crystal, space group, system, functional, remark, result
a single Fe adatom on bare β-Si3N4(0001), -, -, rev-vdW-DF2, "the same calculation in r2SCAN+rVV10 missed its lab check on metal adatoms; the surface is metastable, as it has a lower form", atomic adsorption energy with respect to the isolated atom (negative means binding) -4.609 eV
"Si(100)-(2×1), with one H on each dimer atom", -, "band of the C-C stretch of CH3 bonded to C (mixed with the rock of CH3 bonded to C; the higher in wavenumber of 2 such; one mode per cell) at the reacting site after the step Si-H* + Hf(NEtMe)4 → Si-NEtMe* + HfH(NEtMe)3, 1.2 nm² cell", PBEsol, not checked against measurements; the product may have lower forms, absolute IR intensity A per cell (E-field perpendicular to the surface) 0.1 km/mol
monoclinic HfO2, P2_1/c, "Zr–Ti defect pair (Zr_{Hf}–Ti_{Hf}), charge -1, spin 1/2, about C1 symmetry, nucleus: Hf with 7 O at 2.05 to 2.25 Å, 3.41 Å from the atom with the most spin", r2SCAN on HSE06 geometries, -, Voronoi atomic spin population ρ 0.004 electrons
"anatase TiO2(101), bare", -, "reaction SiH2Cl2 → SiH2Cl* + Cl* (dissociative adsorption), 1.16 nm² cell", RPBE//r2SCAN+rVV10, not checked against measurements, "energy of adsorption of the unreacted species (exothermic taken as negative) 0.29 eV; reaction energy from the separated reactants to the product, at the best site found -0.08 eV"